Computed values

Al3 Bi5 Br12 [R-3c] by r²SCAN+rVV10 -> formation energy -0.90 eV per atom
Br2 Cu2 I1 Tl1 [P21/m] by r²SCAN+rVV10 shifted to the HSE06 gap -> direct absorption onset at α = 1 μm⁻¹ 3.58 eV, theoretical excess of the optical onset over the energy gap 0.44 eV, direct absorption onset at α = 10 μm⁻¹ 3.83 eV, direct-transition absorption coefficient α(589 nm) 0.00 per μm, ideal solar conversion efficiency of a 0.5 micron thick PV cell without phonon-assisted absorption 1.1 %